First-principles data

Within r²SCAN+rVV10, the reaction Si-Si + NH3 → Si-NH2 + H-Si of one molecule with one Si-Si bond in glassy SiO_x at x = 1.75 (Si40O70 structural model) (local geometry of one site picked for a low-lying saddle point: 2.37 Å bond from the attacked Si (bound to 3 O, 1 Si) to the leaving Si (bound to 3 O, 1 Si, angles to the bond 107°, 110° and 112°)) (remark: the glass is a bond-switching model) is found to have a zero-point correction to the energy of the molecule beside the bond before it reacts (relative to the free gas and the empty glass) of 0.11 eV, a zero-point correction to the transition-state energy (relative to the free gas and the empty glass) of 0.03 eV and a zero-point correction to the reaction energy (from the free gas and the empty glass) of 0.04 eV.